formula  symmetry  case  method  remark  result
fluorite-type calcium fluoride  Fm-3m  vacancy-mediated Ni diffusion on the Ca sublattice, q=-2, unpaired electrons: 2  DFT (r2SCAN)  -  3D migration energy barrier Em 1.54 eV; max. ETS over solute jumps 1.47 eV
ordered zinc blende SiGe  -  vanadium diffusing interstitially, q=0, unpaired electrons: 1  DFT (r2SCAN)  If the spin changes on the way, to 5 unpaired electrons, the barrier in r2SCAN could be as low as 0.89 eV; If the spin changes on the way, to 5 unpaired electrons, the barrier in HSE06 could be as low as 0.68 eV; If the spin changes on the way, to 3 unpaired electrons, the barrier in r2SCAN could be as low as 1.07 eV; If the spin changes on the way, to 3 unpaired electrons, the barrier in HSE06 could be as low as 0.86 eV  energy barrier for migration in three dimensions 1.38 eV
Au1 Bi1 O3  Pbcm  Bi vacancy hopping, ion charge: 3, path: the easiest  r2SCAN on a learned potential's paths  -  barrier height for migration 2.28 eV
Al2O3  -  Ru migration by the interstitial mechanism, θ-phase, charge +1, unpaired electrons: 1  RPA+ on r2SCAN's orbitals  this method missed its lab check  barrier height for migration in the [0 1 0] direction 0.73 eV